Calculated properties

HfNbPd, (100) slab, about 8 Å thick (on the ordered crystal's own axes), with Ni for the outermost Pd; r2SCAN meta-GGA; N(E) within ~0.2 eV of E_F: 0.942 states/eV per atom
HfZrC in P3m1, (11-20) surface, 6.5 Å film; DFT (PBEsol); N(E) within ~0.2 eV of E_F: 0.992 states/eV per atom
Ge₃C(112̄0) in R3̄m, No. 166, 9.1 Å film; HSE06 hybrid DFT; N(E) within ~0.2 eV of E_F: 0.253 states/eV per atom
Mn₃C₂ in R3̄c, No. 167; r2SCAN meta-GGA; N(E) within ~0.2 eV of E_F: 0.261 states/eV per atom; degree of spin polarisation around E_F: -30.04 %; maximum local spin moment: 2.473 Bohr magnetons